{"compound": "amorphous 4:1:1 indium-gallium-zinc oxide", "system": "O atom (bonded to 2 In and 1 Ga; 2.10 Å from the defect) at interstitial H (charge -1; as a hydroxyl; nearest metals Zn at 2.4 Å, In at 2.7 Å, In at 3.1 Å, Ga at 3.1 Å and Ga at 3.2 Å)", "method": "HSE06 on r2SCAN geometries", "remark": "such values missed their lab check; a learned potential made the glass; it may ionize in a larger cell; metals trap two of the electrons, and in HSE06 such forms are almost never as stable as charge +1; includes a lasting rearrangement of the glass", "¹⁷O NMR quadrupolar coupling parameter C_Q [MHz]": 3.48}
{"compound": "amorphous Ga-Zn oxide (Ga:Zn = 1:1)", "system": "O atom (bonded to 2 Ga and 1 Zn; 2.74 Å from the defect) at interstitial H (charge -1; as H on metal; nearest metals Zn at 1.6 Å, Zn at 2.0 Å, Zn at 3.2 Å, Ga at 3.2 Å and Zn at 3.5 Å)", "method": "r2SCAN", "remark": "such values missed their lab check; a learned potential made the glass; usually not the lowest form at this charge", "¹⁷O NMR quadrupolar coupling parameter C_Q [MHz]": 4.92, "η (EFG)": 0.30}
{"compound": "amorphous In-Zn oxide (In:Zn = 1:5)", "system": "O atom (bonded to 4 Zn; 3.02 Å from the defect) at two interstitial H from a split H2 (charge 0; as one H on metal and a hydroxyl; the metals nearest to either H are Zn at 1.7 Å, Zn at 1.7 Å, Zn at 2.3 Å, Zn at 2.4 Å and Zn at 2.6 Å)", "method": "HSE06 on r2SCAN geometries", "remark": "such values missed their lab check; a learned potential made the glass", "¹⁷O NMR quadrupolar coupling parameter C_Q [MHz]": 2.96}
{"compound": "amorphous 1:4:1 indium-gallium-zinc oxide", "system": "O atom (bonded to 1 In and 2 Ga at 1.84 to 2.05 Å), quenched sample no. 8, free of defects", "method": "r2SCAN", "remark": "such values missed their lab check; a learned potential made the glass", "¹⁷O NMR quadrupolar coupling parameter C_Q [MHz]": 5.01, "η (EFG)": 0.18}
{"compound": "amorphous 2:3:1 indium-gallium-zinc oxide", "system": "O atom (bonded to 3 Ga; 3.01 Å from the defect) at an O vacancy holding one H (charge +1; as H on metal; the missing O was bonded to 2 In and 2 Ga; nearest metals Ga at 1.9 Å, Ga at 2.2 Å, In at 2.4 Å, In at 2.4 Å and Zn at 3.5 Å)", "method": "LAK on r2SCAN geometries", "remark": "such values missed their lab check; a learned potential made the glass", "¹⁷O NMR quadrupolar coupling parameter C_Q [MHz]": 4.95}
{"compound": "amorphous In-Ga mixed oxide with a molar In-to-Ga ratio of 1:2", "system": "O atom (bonded to 2 In and 1 Ga; to 3 In and 1 Ga without the defect; 1.56 Å from the defect) at interstitial H (charge -1; as a hydroxyl; nearest metals In at 2.5 Å, In at 2.5 Å, In at 2.5 Å, Ga at 2.9 Å and Ga at 3.1 Å)", "method": "r2SCAN", "remark": "such values missed their lab check; a learned potential made the glass; metals trap two of the electrons, and in HSE06 such forms are almost never as stable as charge +1; includes a lasting rearrangement of the glass", "¹⁷O NMR quadrupolar coupling parameter C_Q [MHz]": 3.92, "η (EFG)": 0.18}
{"compound": "amorphous Ga-Zn mixed oxide with a molar Ga-to-Zn ratio of 1:2", "system": "O atom (bonded to 1 Ga and 3 Zn; 3.16 Å from the defect) at an O vacancy (charge +2; the missing O was bonded to 1 Ga and 2 Zn; nearest metals Zn at 2.3 Å, Zn at 2.6 Å, Ga at 2.9 Å, Zn at 3.1 Å and Zn at 3.1 Å)", "method": "LAK on r2SCAN geometries", "remark": "such values missed their lab check; a learned potential made the glass", "¹⁷O NMR quadrupolar coupling parameter C_Q [MHz]": -3.18}
{"compound": "amorphous 3:2:1 indium-gallium-zinc oxide", "system": "O atom (bonded to 2 In, 1 Ga and 1 Zn; to 1 In, 1 Ga and 1 Zn without the defect; 3.68 Å from the defect) at an O vacancy holding one H (charge -1; as H on metal; the missing O was bonded to 1 In, 1 Ga and 1 Zn; nearest metals Zn at 1.9 Å, Ga at 1.9 Å, In at 2.2 Å, Ga at 3.2 Å and In at 3.7 Å)", "method": "HSE06 on r2SCAN geometries", "remark": "such values missed their lab check; a learned potential made the glass; metals trap two of the electrons, and in HSE06 such forms are almost never as stable as charge +1", "¹⁷O NMR quadrupolar coupling parameter C_Q [MHz]": -2.96}
{"compound": "amorphous Ga-Zn mixed oxide with a molar Ga-to-Zn ratio of 5:1", "system": "O atom (bonded to 3 Ga and 1 Zn; 3.13 Å from the defect) at interstitial H (charge -1; as a hydroxyl; nearest metals Ga at 2.4 Å, Ga at 2.5 Å, Ga at 2.6 Å, Ga at 2.6 Å and Ga at 2.9 Å)", "method": "HSE06 on r2SCAN geometries", "remark": "such values missed their lab check; a learned potential made the glass; metals trap two of the electrons; includes a lasting rearrangement of the glass", "¹⁷O NMR quadrupolar coupling parameter C_Q [MHz]": 2.29}
{"compound": "amorphous 1:2:1 indium-gallium-zinc oxide", "system": "O atom (bonded to 2 In, 1 Ga and 1 Zn; 3.41 Å from the defect) at interstitial H (charge -1; as a hydroxyl; nearest metals Zn at 2.2 Å, Ga at 2.2 Å, In at 2.7 Å, Zn at 2.8 Å and Ga at 3.1 Å)", "method": "HSE06 on r2SCAN geometries", "remark": "such values missed their lab check; a learned potential made the glass; metals trap two of the electrons, and in HSE06 such forms are almost never as stable as charge +1", "¹⁷O NMR quadrupolar coupling parameter C_Q [MHz]": -0.77}
{"compound": "amorphous In-Ga mixed oxide with a molar In-to-Ga ratio of 1:1", "system": "O atom (bonded to 1 In and 2 Ga; 3.84 Å from the defect) at interstitial H (charge -1; as a hydroxyl; nearest metals Ga at 2.4 Å, Ga at 2.6 Å, Ga at 2.6 Å, In at 2.7 Å and In at 3.4 Å)", "method": "LAK on r2SCAN geometries", "remark": "such values missed their lab check; a learned potential made the glass; metals trap two of the electrons, and in HSE06 such forms are almost never as stable as charge +1", "¹⁷O NMR quadrupolar coupling parameter C_Q [MHz]": 4.65}
{"compound": "amorphous Ga-Zn mixed oxide with a molar Ga-to-Zn ratio of 1:5", "system": "O atom (bonded to 1 Ga and 2 Zn; to 1 Ga and 3 Zn without the defect; 2.82 Å from the defect) at an O vacancy holding two H (charge 0; as two H on metals; the missing O was bonded to 1 Ga and 3 Zn; nearest metals Ga at 1.8 Å, Zn at 2.0 Å, Zn at 2.7 Å, Zn at 2.8 Å and Zn at 3.1 Å)", "method": "r2SCAN", "remark": "such values missed their lab check; a learned potential made the glass", "¹⁷O NMR quadrupolar coupling parameter C_Q [MHz]": 2.17, "η (EFG)": 0.71}
{"compound": "amorphous In-Zn mixed oxide with a molar In-to-Zn ratio of 2:1", "system": "O atom (bonded to 3 In and 1 Zn at 2.01 to 2.19 Å), quenched sample no. 4, free of defects", "method": "r2SCAN", "remark": "such values missed their lab check; a learned potential made the glass", "¹⁷O NMR quadrupolar coupling parameter C_Q [MHz]": 1.28, "η (EFG)": 0.61}
{"compound": "amorphous Ga-Zn mixed oxide with a molar Ga-to-Zn ratio of 2:1", "system": "O atom (bonded to 2 Ga and 1 Zn; 3.27 Å from the defect) at an O vacancy (charge +2; the missing O was bonded to 2 Ga and 1 Zn; nearest metals Ga at 2.0 Å, Ga at 2.4 Å, Zn at 2.9 Å, Ga at 3.0 Å and Zn at 3.7 Å)", "method": "LAK on r2SCAN geometries", "remark": "such values missed their lab check; a learned potential made the glass; includes a lasting rearrangement of the glass", "¹⁷O NMR quadrupolar coupling parameter C_Q [MHz]": 4.25}
{"compound": "amorphous 2:1:2 indium-gallium-zinc oxide", "system": "O atom (neighbours Ga at 1.81 Å (which has 4 O), Zn at 2.06 Å (3 O), In at 2.44 Å (6 O), In at 2.44 Å (6 O); 3.13 Å from the defect) at an O vacancy with one H 2.1 Å away (charge -1; as H on metal; the missing O was bonded to 3 In and 1 Zn; the metals nearest to the vacant site are Zn at 1.7 Å, In at 1.7 Å, In at 2.1 Å, In at 2.6 Å and Zn at 3.6 Å)", "method": "LAK on r2SCAN geometries", "remark": "such values missed their lab check; a learned potential made the glass; it may ionize in a larger cell; metals trap two of the electrons, and in HSE06 such forms are almost never as stable as charge +1", "¹⁷O NMR quadrupolar coupling parameter C_Q [MHz]": -2.92, "η (EFG)": 0.48}
{"compound": "amorphous In-Ga mixed oxide with a molar In-to-Ga ratio of 1:5", "system": "O atom (neighbours Ga at 1.95 Å (which has 3 O), Ga at 2.00 Å (5 O), In at 2.10 Å (3 O), In at 2.58 Å (5 O); 2.59 Å from the defect) at an O vacancy holding one H (charge -1; as H on metal; the missing O was bonded to 1 In and 2 Ga; nearest metals In at 1.8 Å, Ga at 2.0 Å, Ga at 2.2 Å, Ga at 3.3 Å and Ga at 3.5 Å)", "method": "r2SCAN", "remark": "such values missed their lab check; a learned potential made the glass; metals trap two of the electrons, and in HSE06 such forms are almost never as stable as charge +1", "¹⁷O NMR quadrupolar coupling parameter C_Q [MHz]": 4.44, "η (EFG)": 0.39}
{"compound": "amorphous 1:3:6 indium-gallium-zinc oxide", "system": "O atom (bonded to 1 Ga and 2 Zn; to 1 In, 1 Ga and 1 Zn without the defect; 2.77 Å from the defect) at an O vacancy holding one H (charge -1; as H on metal; the missing O was bonded to 1 Ga and 2 Zn; nearest metals Ga at 1.8 Å, Zn at 1.9 Å, Zn at 2.5 Å, Ga at 2.9 Å and Zn at 3.4 Å)", "method": "HSE06 on r2SCAN geometries", "remark": "such values missed their lab check; a learned potential made the glass; it may ionize in a larger cell; metals trap two of the electrons, and in HSE06 such forms are almost never as stable as charge +1", "¹⁷O NMR quadrupolar coupling parameter C_Q [MHz]": 5.54}
{"compound": "amorphous In-Zn mixed oxide with a molar In-to-Zn ratio of 1:3", "system": "O atom (bonded to 1 In and 3 Zn; 2.41 Å from the defect) at interstitial H (charge -1; as H on metal; nearest metals Zn at 1.6 Å, Zn at 1.7 Å, In at 3.0 Å, Zn at 3.0 Å and In at 3.1 Å)", "method": "r2SCAN", "remark": "such values missed their lab check; a learned potential made the glass; the structure isn't a minimum in HSE06; usually not the lowest form at this charge", "¹⁷O NMR quadrupolar coupling parameter C_Q [MHz]": -3.02, "η (EFG)": 0.57}
{"compound": "a-InGaZnO4 at a low density of 5.24 g/cm³", "system": "O atom (bonded to 2 Ga and 1 Zn; 2.91 Å from the defect) at an O vacancy with one H 2.5 Å away (charge -1; as H on metal; the missing O was bonded to 2 In and 2 Zn; the metals nearest to the vacant site are In at 1.7 Å, Zn at 1.8 Å, In at 2.1 Å, Zn at 2.3 Å and Ga at 3.4 Å)", "method": "r2SCAN", "remark": "such values missed their lab check; a learned potential made the glass; it may ionize in a larger cell; metals trap two of the electrons, and in HSE06 such forms are almost never as stable as charge +1; the sign means little, as η is near 1", "¹⁷O NMR quadrupolar coupling parameter C_Q [MHz]": 4.79, "η (EFG)": 0.91}
{"compound": "amorphous In-Zn mixed oxide with a molar In-to-Zn ratio of 5:1", "system": "O atom (bonded to 2 In and 2 Zn; 3.35 Å from the defect) at an O vacancy (charge 0; the missing O was bonded to 2 In and 2 Zn; nearest metals In at 1.6 Å, Zn at 1.9 Å, In at 2.2 Å, Zn at 2.7 Å and In at 3.8 Å)", "method": "LAK on r2SCAN geometries", "remark": "such values missed their lab check; a learned potential made the glass; it may ionize in a larger cell", "¹⁷O NMR quadrupolar coupling parameter C_Q [MHz]": 1.93}
{"compound": "amorphous 1:1:4 indium-gallium-zinc oxide", "system": "O atom (bonded to 1 Ga and 3 Zn; to 1 Ga and 2 Zn without the defect; 2.41 Å from the defect) at an O vacancy with one H 3.4 Å away (charge -1; as H on metal; the missing O was bonded to 1 Ga and 2 Zn; the metals nearest to the vacant site are Zn at 1.6 Å, Zn at 1.7 Å, Zn at 2.1 Å, Zn at 2.2 Å and Zn at 3.3 Å)", "method": "LAK on r2SCAN geometries", "remark": "such values missed their lab check; a learned potential made the glass; it may ionize in a larger cell; metals trap two of the electrons, and in HSE06 such forms are almost never as stable as charge +1; includes a lasting rearrangement of the glass", "¹⁷O NMR quadrupolar coupling parameter C_Q [MHz]": 1.94}
{"compound": "amorphous 1:3:2 indium-gallium-zinc oxide", "system": "O atom (bonded to 1 In, 1 Ga and 2 Zn; 3.12 Å from the defect) at an O vacancy (charge 0; the missing O was bonded to 1 In and 2 Ga; nearest metals Ga at 1.6 Å, Ga at 1.8 Å, In at 2.5 Å, Ga at 3.0 Å and Zn at 3.2 Å)", "method": "HSE06 on r2SCAN geometries", "remark": "such values missed their lab check; a learned potential made the glass", "¹⁷O NMR quadrupolar coupling parameter C_Q [MHz]": 2.93}
{"compound": "amorphous 5:1:6 indium-gallium-zinc oxide", "system": "O atom (bonded to 2 In and 1 Ga; 3.75 Å from the defect) at an O vacancy with one H 3.3 Å away (charge -1; as H on metal; the missing O was bonded to 2 In and 2 Zn; the metals nearest to the vacant site are In at 1.6 Å, Zn at 1.8 Å, Zn at 2.0 Å, Zn at 2.3 Å and Zn at 3.6 Å)", "method": "LAK on r2SCAN geometries", "remark": "such values missed their lab check; a learned potential made the glass; it may ionize in a larger cell; metals trap two of the electrons, and in HSE06 such forms are almost never as stable as charge +1", "¹⁷O NMR quadrupolar coupling parameter C_Q [MHz]": -5.36}
{"compound": "amorphous 10:1:1 indium-gallium-zinc oxide", "system": "O atom (bonded to 3 In at 2.07 to 2.12 Å) (the higher in coupling of 2 such), quenched sample no. 6, free of defects", "method": "HSE06 on r2SCAN geometries", "remark": "such values missed their lab check; a learned potential made the glass", "¹⁷O NMR quadrupolar coupling parameter C_Q [MHz]": 2.69}
{"compound": "amorphous In-Zn mixed oxide with a molar In-to-Zn ratio of 1:2", "system": "O atom (bonded to 2 In and 2 Zn; 3.42 Å from the defect) at an O vacancy with one H 2.5 Å away (charge -1; as H on metal; the missing O was bonded to 1 In and 3 Zn; the metals nearest to the vacant site are In at 1.6 Å, Zn at 1.8 Å, Zn at 1.8 Å, Zn at 2.1 Å and In at 3.4 Å)", "method": "LAK on r2SCAN geometries", "remark": "such values missed their lab check; a learned potential made the glass; it may ionize in a larger cell; metals trap two of the electrons, and in HSE06 such forms are almost never as stable as charge +1", "¹⁷O NMR quadrupolar coupling parameter C_Q [MHz]": 1.98}
{"compound": "amorphous In-Ga oxide (In:Ga = 2:1)", "system": "O atom (bonded to 4 In; 3.71 Å from the defect) at an O vacancy (charge +2; the missing O was bonded to 2 In and 1 Ga; nearest metals Ga at 2.0 Å, In at 2.3 Å, In at 2.6 Å, Ga at 2.9 Å and Ga at 3.7 Å)", "method": "HSE06 on r2SCAN geometries", "remark": "such values missed their lab check; a learned potential made the glass", "¹⁷O NMR quadrupolar coupling parameter C_Q [MHz]": 3.95}
{"compound": "amorphous 2:1:3 indium-gallium-zinc oxide", "system": "O atom (bonded to 2 In and 2 Zn at 1.88 to 2.35 Å), quenched sample no. 4, free of defects", "method": "HSE06 on r2SCAN geometries", "remark": "such values missed their lab check; a learned potential made the glass", "¹⁷O NMR quadrupolar coupling parameter C_Q [MHz]": 2.46}
{"compound": "amorphous In2O3", "system": "O atom (bonded to 3 In; 3.80 Å from the defect) at an O vacancy (charge +2; the missing O was bonded to 3 In; nearest metals In at 2.3 Å, In at 2.4 Å, In at 3.3 Å, In at 3.4 Å and In at 4.0 Å)", "method": "r2SCAN", "remark": "such values missed their lab check; a learned potential made the glass; includes a lasting rearrangement of the glass", "¹⁷O NMR quadrupolar coupling parameter C_Q [MHz]": 3.75, "η (EFG)": 0.81}
{"compound": "amorphous 3:1:1 indium-gallium-zinc oxide", "system": "O atom (bonded to 3 In at 2.05 to 2.18 Å), quenched sample no. 8, free of defects", "method": "r2SCAN", "remark": "such values missed their lab check; a learned potential made the glass", "¹⁷O NMR quadrupolar coupling parameter C_Q [MHz]": 5.15, "η (EFG)": 0.47}